DFT results

- amorphous Ga2O3, O atom (bonded to 3 Ga at 1.87 to 1.93 Å) (the higher in coupling of 2 such), defect-free, quenched sample 1: r²SCAN (remark: such values missed their lab check; a learned potential made the glass) ¹⁷O quadrupolar coupling constant C_Q 6.70 MHz, asymmetry parameter η of the electric field gradient tensor 0.15